Calculated properties

| crystal | symmetry | system | method | calculated energy gap [eV] |
|---|---|---|---|---|
| CaNi2In2 | No. 12 | (010)-oriented surface, 9.9 Å slab | hybrid DFT (HSE06) | 0.00 |
| Pt2NiZn | No. 139 | (100)-oriented surface, 3.9 Å slab | PBEsol+DMFT | 0.00 |
| Fe2Co | No. 139 | (110)-oriented surface, 5.9 Å slab | hybrid DFT (HSE06) | 0.00 |
| SrCaAl4Po8 | No. 89 | - | RS-DDH | 1.31 |